Compound	Symmetry	Case	Method	Result
monoclinic InCdAgSe<sub>3</sub>	Cm	-	r²SCAN	a 14.29 Å; b lattice parameter 4.288 Å; lattice constant c 6.158 Å; ρ<sub>calc</sub> 5.577 g/cm³; nearest-neighbor distance averaged over all atoms 2.603 Å; conventional-cell β 115.5 °
triclinic AuAgBr<sub>2</sub>Cl<sub>2</sub>	P-1	-3% (001) biaxial strain	r2SCAN+D3(BJ)	a 3.990 Å; b lattice parameter 6.494 Å; lattice constant c 12.40 Å; ρ<sub>calc</sub> 5.857 g/cm³; nearest-neighbor distance averaged over all atoms 2.425 Å; shortest Au–neighbor distance in the first coordination shell 2.313 Å